DFT results

| compound | functional | remark | activation enthalpy at 298 K (one step, from separated reactants) [kJ/mol] | Gibbs energy of activation at 298 K and 1 bar (one step, from separated reactants) [kJ/mol] | Gibbs energy of activation at 500 K and 1 bar (one step, from separated reactants) [kJ/mol] | Gibbs energy of activation at 700 K and 1 bar (one step, from separated reactants) [kJ/mol] |
|---|---|---|---|---|---|---|
| gas-phase reaction GeEt4 + HF → GeEt3F + C2H6 | ωB97M-V//PBE0-D3(BJ) | not checked against measurements; the barrier from the reactants' complex may be much higher | 140.3 | 181 | 208 | 235 |